DFT results

CuSbF6 (Fm-3m); SCAN+rVV10; density of states within about 0.2 eV of the Fermi level 0.288 states/eV per atom; spin polarisation near the Fermi level -86.32 %; largest spin moment on one atom 0.205 μB